Calculated properties

Within HSE06 band edges on the r2SCAN+rVV10 line-up, an MFM capacitor at 0 V (ferroelectric: Pca21 Hf0.5Zr0.5O2 (111), both electrodes: Rh (111)) (6 cation planes thick, ordered alloy, fcc Rh strained to fit the film, abrupt single-domain model, polarization counted from cubic fluorite, with 1/2 N added for each outermost cation at its top interface, polarized away from the top interface) (remark: this method missed its lab check) is found to have an electron barrier Φe at the interface with negative bound polarization charge of 3.09 eV, an n-type Schottky barrier with polarisation pointing towards the interface of 2.61 eV, a p-type Schottky barrier with polarisation pointing away from the interface of 2.66 eV and an EF − EV at the interface that the polarisation points towards of 3.14 eV. Within TASK on r2SCAN geometries, C-doped AlAs (F-43m, 6.25% of As sites substituted, 1.4×10²¹ cm⁻³) (neutral dopants in a periodic supercell, undoped r2SCAN lattice parameters, without SOC) (remark: not checked against measurements) is found to have a Fermi level position below the valence band maximum of 0.204 eV and a Fermi level position below the conduction band minimum of 2.558 eV. Within LAK ΔSCF on r2SCAN geometries, an In atom (with a share of the trapped electrons; neighbours O at 2.12, 2.19 and 2.23 Å; nearest metal Zn at 2.57 Å; 3.89 Å from the defect) at an O vacancy holding one H (charge -1; as H on metal; the missing O was bonded to 1 In and 3 Zn; nearest metals Zn at 1.7 Å, Zn at 1.9 Å, Zn at 2.0 Å, In at 2.4 Å and Zn at 3.6 Å) in a-In–Ga–Zn–O with cation ratio In:Ga:Zn = 1:1:4 (remark: not checked against measurements; a learned potential made the glass; it may ionize in a larger cell; metals trap two of the electrons, and in HSE06 such forms are almost never as stable as charge +1; includes a lasting rearrangement of the glass; without the cell's charged background, about 0.2 eV higher per unit of positive charge) is found to have an In 3d XPS binding energy shift vs. the mean over In atoms in the defect-free film of -0.51 eV. Within optB86b-vdW on r2SCAN geometries, In solute in hexagonal MoC (space group P-6m2) (chemical potentials bounded by the elemental phases or spontaneous vacancy formation, competing compounds not considered) (remark: not checked against measurements) is found to have an equilibrium Ea for interstitial diffusion from the ground-state site, Mo-rich of 8.85 eV and an equilibrium Ea for interstitial diffusion from the ground-state site, C-rich of 9.30 eV. Pd substituting for one Si atom at a depth of 1.9 Å in Si-terminated PtSi(011) (lattice parameters b < a < c) was studied in RPBE on rescaled rev-vdW-DF2 geometries (remark: the same calculation in rev-vdW-DF2 missed its lab check on pure metals), where its substitutional formation energy E_form (Pd supplied by solid palladium, Si removed to solid silicon) equals 1.02 eV and its segregation energy E_seg with respect to the same type of site at a depth of 5.1 Å (negative if this site is favoured) equals 0.12 eV. AlCp adsorbed on Al-terminated NiAl(100) was studied in optB88-vdW//rev-vdW-DF2 (remark: the same calculation in rev-vdW-DF2 missed its lab check on binding energies; an adsorbate's ring lies on the surface, and has nearly left its metal), where its harmonic free energy of adsorption at 10 Pa and 200 °C equals -1.28 eV, its harmonic free energy of adsorption at 10 Pa and 300 °C equals -0.99 eV and its harmonic free energy of adsorption at 10 Pa and 400 °C equals -0.70 eV. Within a mean-field microkinetic model on optB88-vdW//rev-vdW-DF2 (worse than guessing on published processes), thermal ALD of Ir on Ir(111) from IrH(PF3)4, then O2, then NH3 (doses: 10 Pa for 2 s then 100 Pa for 10 s then 100 Pa for 10 s, with 5 s purges) (remark: this model missed its lab check) is found to have an upper bound of the ALD temperature window, 50–400 °C scan of 250 °C. orthorhombic antipolar HfO2 (space group No. 61, Pbca) containing scandium on 6.25% of its cation sites and charge-balancing oxygen vacancies on 1.56% of its O sites (film constrained in plane to the (111) net of the polar phase, biaxially strained by +2%, own lowest-energy orientation, alloy modeled by one Hf30Sc2O63 SQS) was studied in DFT-PBEsol (remark: not checked against measurements), where its film energy relative to the polar orthorhombic phase (Pca2_1) film equals 0.0 meV per formula unit. Vanadium (V, which isn't a vacancy) on Si's site in 4H-SiC (space group P63mc) (4H polytype, charge -1, spin 1, on the quasi-cubic site of Si, about C3v symmetry, nucleus: Si with 4 C at 1.85 to 1.91 Å, 3.05 Å from the atom with the most spin, mean of 3 alike) was studied in PBEsol on HSE06 geometries, where its ∫(ρ↑ − ρ↓) dV over the atom's Voronoi cell equals 0.012 electrons. A Pt–Bi defect pair (Pt_Si–Bi_Si) in diamond cubic Si (space group Fd-3m) (net spin moment: 0 μB for charge +1, 1 μB for charge 0) was studied in DFT-HSE06 (remark: the spin is unsure; the carrier changes its orbital on the way; from an extrapolated curve; such barriers missed their lab check, and real ones can be far lower), where its classical e⁻ capture barrier (CCD curve crossing, q_initial = +1) equals 0.42 eV and its classical thermal barrier for hole capture from the 1D configuration-coordinate model, starting charge state 0 equals 0.03 eV. Within PBEsol + Landauer transport, Ag at the Σ5 (310)[001] symmetric tilt grain boundary in bcc W (substituting for W, 6.3 solute atoms per nm²) (remark: the same calculation in r2SCAN missed its lab check on pure metals' clean boundaries; the solute changed the boundary's structure; may not be converged) is found to have a segregation-induced change in GB specific resistance of 0.82 fΩ m², an ASR (area-specific resistance) of 1.84 fΩ m², a ⟨R⟩, average electron reflection probability of 63.7 % and a Landauer–Büttiker conductance per unit area of 0.3454 ×10¹⁵ S/m². cubic GaSb (space group F-43m) (under uniaxial tension along [210], all other stress components relaxed) was studied in DFT-r2SCAN (remark: not checked against measurements), where its engineering strain corresponding to the ideal tensile strength equals 22.5 %.